Simulation summary

We ran transition-state theory on r2SCAN+rVV10 on tetrakis(dimethylamido)hafnium adsorbed on a full inhibitor layer of C6H6 (bound by C6H6 → C6H6*; 2.5 per nm²), less one molecule per cell, on clean Ru(0001) (supercell area of 1.57 nm²) (remark: not checked against measurements; the inhibitors move aside, over an unknown barrier; with estimated vibrations) and found that its activation energy of non-dissociative desorption at 250 °C (Arrhenius) is 1.17 eV, its base-10 logarithm of the Arrhenius A factor for non-dissociative desorption in s⁻¹ at 250 °C is 23.6, its lg(k_des/s⁻¹), molecular desorption, T = 150 °C is 9.6 and its lg(k_des/s⁻¹), molecular desorption, T = 250 °C is 12.3.

We ran ωB97M-V//ωB97X-D3(BJ) on the gas-phase dissociation CuCp(C2H4)⁺ → Cu(C2H4)⁺ + Cp (remark: not checked against measurements) and found that its fragmentation energy at 0 K is 2.27 eV.

We ran transition-state theory on ωB97M(2)//PBE0-D3(BJ) on the gas-phase reaction Ga(OtBu)3 → Ga(OH)(OtBu)2 + Me2C=CH2 (remark: not checked against measurements) and found that its log10(k∞/s⁻¹) at 200 °C is -12.7, its log10(k∞/s⁻¹) at 300 °C is -7.9 and its log10(k∞/s⁻¹) at 400 °C is -4.5.

We ran HSE06 (relaxed in HSE06) on N occupying the oxygen site in a-InGaZnO4 (where the host O had bonds of 1.82 Å to Ga, 2.01 Å to Zn and 2.11 Å to In) (remark: a learned potential made the glass; not checked against measurements, and a related check on crystals missed; one site in one model) and found that its U_eff is -0.58 eV.